* [Pt(C2H7NO)(H2O)2]²⁺ complex in water, square planar, singlet, ligand bound by 1 alcohol OH and 1 amine N, protonated at coordinated alcohol O; ligand, in any protonation state: ethanolamine: ωB97M-V/SMD//B3LYP-D4 with no outer waters Wiberg bond order from Pt to the ligand's amine N 0.53, Wiberg bond order from Pt to the ligand's alcohol OH 0.38, lowest Wiberg bond order from Pt to water 0.30, highest Wiberg bond order from Pt to water 0.36